DFT results

At the rev-vdW-DF2//r2SCAN+rVV10 level, the reaction HfCl4 → HfCl3* + Cl* at a full inhibitor layer of phenylphosphonic acid (bound by PhPO3H2 → PC6H6O3* + ½ H2; 4.7 per nm²), less one molecule per cell, on clean (111) surface of copper (simulation cell cross-section 1.48 nm²) (remark: not checked against measurements; the inhibitors move aside, over an unknown barrier; the top may be a constrained point on the way into the layer) shows an apparent activation energy relative to the separated reactants of -0.06 eV and a ΔE‡ shift of the TS level by the inhibitor (inhibited − uninhibited, best site on each) of 0.58 eV.
According to RPBE//r2SCAN+rVV10, a full inhibitor layer of benzaldehyde (bound by benzaldehyde → benzaldehyde*) on pristine (100) surface of TiN (1.78 nm² supercell, coverage of 2.2 molecules/nm²) (remark: r2SCAN+rVV10 missed its lab check on layers' densities and losses; some of the full layer's molecules are radicals) has a mean reaction energy per molecule of 0.07 eV.
At the r2SCAN+rVV10 level, bis(acetylacetonato)dicarbonylruthenium adsorbed on a full inhibitor layer of bis(dimethylamino)dimethylsilane (bound by SiMe2(NMe2)2 → SiC6H17N2* + ½ H2; 1.9 per nm²) on clean (0001) surface of ruthenium (simulation cell cross-section 1.57 nm²) (remark: not checked against measurements) shows an E_ads of the molecule (negative = bound) of -0.78 eV.
According to transition-state theory on optB88-vdW//r2SCAN+rVV10, the reaction O-[C5H13O2Si]* + MoCl5 → O-MoCl4* + [C5H13O2Si]Cl* at a full inhibitor layer of trimethoxy(propyl)silane (bound by Si(nPr)(OMe)3 + H* → SiC5H13O2* + CH4O; 2.3 per nm²), less one molecule per cell, on hydroxylated (-111) surface of monoclinic ZrO2, with 4.5 bridging OH groups per nm² (surface cell area 1.33 nm², p = 10 Pa) (remark: not checked against measurements; an unconfirmed saddle; other bonds change too; the product can fall back, so it assumes a further step that takes 1 s; with estimated vibrations) has a log10 of the site-normalised net rate (s⁻¹) at 250 °C, parallel reactions not considered of 4.1, a log10 of the site-normalised net rate (s⁻¹) at 400 °C, parallel reactions not considered of 3.6 and a log10 of the site-normalised net rate (s⁻¹) at 550 °C, parallel reactions not considered of 0.6.